* HfO2 (Pca21), N on O's site next to Sr on Hf's site, charge 0, at a 3-fold site of O, C1 symmetry: PBEsol at r2SCAN's lattice N-O bond distance at the defect site 1.391 Å